First-principles data

compound, case, method, widest C–Mn–I angle [°]
gaseous MnI(CO)4⁻, "doublet, anion of: tetracarbonyliodomanganese", ωB97X-D3(BJ), 131
gaseous MnI(CO)5⁺, "doublet, cation of: pentacarbonyliodomanganese", ωB97X-D3(BJ), 180